Calculated properties

Compound	Case	Theory	Remark	Result
the reaction CH3C(CH3)CH3* → CH3C(CH2)CH3* + H* on Ru(10-15)	-	r2SCAN+rVV10//rev-vdW-DF2	not checked against measurements	energy change of the surface reaction, each species adsorbed on its own -0.73 eV
amorphous SiO2 with 4.1 OH/nm²	reaction O-H* + Ir(acac)3 → O-Ir(acac)2* + Hacac (Ir(acac)3 = tris(acetylacetonato)iridium) at a full inhibitor layer of (dimethylamino)trimethylsilane (bound by SiMe3(NMe2) + H* → SiC3H9* + C2H7N; 2.8 per nm²), less one molecule per cell,, simulation cell cross-section 1.45 nm²	ωB97M-V//r2SCAN+rVV10	not checked against measurements; one patch of a glass that a learned potential made; the slab has a lower form	reaction energy from the separated reactants to the adsorbed products -0.01 eV; reaction energy to the fully separated products, referenced to the separated reactants 1.24 eV
the reaction C2H4* → CH2CH* + H* on Mo(110)	-	rev-vdW-DF2	not checked against measurements	energy change of the surface reaction, each species adsorbed on its own -0.47 eV
surface step CH2CH2CCCHCHC* + O* → CHCH2CCCHCHC* + OH* on the (211) face of iridium	-	r2SCAN+rVV10//rev-vdW-DF2	not checked against measurements	energy change of the surface reaction, each species adsorbed on its own -0.05 eV
*CH3C(O)CH2O → *CH3C(CH2)O + *O over Cu(111)	-	RPBE//rev-vdW-DF2	not checked against measurements	energy change of the surface reaction, each species adsorbed on its own 0.58 eV